ClF₃ on an otherwise clean Rh(111) surface, coverage 1.01 per nm², reacted: split into Cl (on Rh) and 3 × F (on Rh), 3 Cl-F bonds opened; rev-vdW-DF2; d_min(Cl_ads-Rh_surf) 2.43 Å